At the r2SCAN level, Ge (Fd-3m, no. 227) (stretched along [100], otherwise unconstrained) shows a lowest normal-mode frequency of a small supercell at tensile strain ε = 22.5% (centre-of-mass translations omitted, negative for an unstable mode) of 1.73 THz.

At the r2SCAN level, aluminum oxide (Al2O3) (R-3c, no. 167) (corundum lattice, loaded perpendicular to (10-10) at constant lateral cell dimensions) shows a lowest normal-mode frequency of a small supercell at tensile strain ε = 12% (centre-of-mass translations omitted, negative for an unstable mode) of 4.75 THz.

At the r2SCAN level, Ru (P63/mmc, no. 194) (pure shear stress on the (0001) plane in the [1-100] direction) shows a minimum phonon frequency over q-points commensurate with a small supercell at a shear strain of 12.2% (excluding acoustic modes at Γ, imaginary given as negative) of 2.75 THz.

According to r2SCAN, N4Si3 (P63/m, no. 176) (β-Si3N4 prototype, balanced biaxial tensile strain in (11-20), Poisson relaxation allowed along the normal) (remark: past the first instability in r2SCAN) has a lowest phonon frequency at 18% biaxial strain (small-supercell wavevectors, translational modes excluded, negative if imaginary) of 2.43 THz.

At the r2SCAN level, magnesium oxide (MgO) (Fm-3m, no. 225) (stretched along [110], otherwise unconstrained) (remark: past the first instability in r2SCAN) shows a lowest normal-mode frequency of a small supercell at tensile strain ε = 17.5% (centre-of-mass translations omitted, negative for an unstable mode) of -3.98 THz, a lowest normal-mode frequency of a small supercell at tensile strain ε = 20% (centre-of-mass translations omitted, negative for an unstable mode) of -5.68 THz and a lowest normal-mode frequency of a small supercell at tensile strain ε = 22.5% (centre-of-mass translations omitted, negative for an unstable mode) of -6.81 THz.

At the r2SCAN level, Rh (Fm-3m, no. 225) (stretched along [100], otherwise unconstrained) (remark: run without spin, though a magnetic state lies lower at the highest stress) shows a lowest normal-mode frequency of a small supercell at tensile strain ε = 10% (centre-of-mass translations omitted, negative for an unstable mode) of 1.36 THz.

According to r2SCAN, titanium silicide (TiSi2) (Fddd, no. 70) (C54 phase, b < a < c, uniaxial tension along [110], all other stress components relaxed) has a lowest normal-mode frequency of a small supercell at tensile strain ε = 12.5% (centre-of-mass translations omitted, negative for an unstable mode) of 2.44 THz.

At the r2SCAN level, tungsten silicide (WSi2) (I4/mmm, no. 139) (C11b structure, equibiaxial tension in the (001) plane, out-of-plane stress relaxed) shows a lowest phonon frequency at 8% biaxial strain (small-supercell wavevectors, translational modes excluded, negative if imaginary) of 2.37 THz and a lowest phonon frequency at 12% biaxial strain (small-supercell wavevectors, translational modes excluded, negative if imaginary) of -0.45 THz.